Computed values

Q: What does HSE06 (relaxed in HSE06) give for an O vacancy in amorphous In-Ga-Zn oxide (In:Ga:Zn = 3:1:2) (168-atom sample no. 6, Fermi level at the conduction band minimum, against ½O2) (remark: a learned potential made the glass; not checked against measurements)?
A: The formation energy of the most favorable site in the +2 charge state is 1.68 eV.

Q: What does HISS give for H_i in a-In-Ga-Zn-O (In:Ga:Zn = 10:1:1) (177-atom model no. 5, E$_F$ = E$_{CBM}$, chemical potential from ½H$_2$) (remark: a learned potential made the glass; not checked against measurements)?
A: The formation energy of the most favorable site in the +1 charge state is -1.60 eV and the formation energy of the charge -1 defect at its most stable site, with only hydrides counted in the -1 state is 0.50 eV.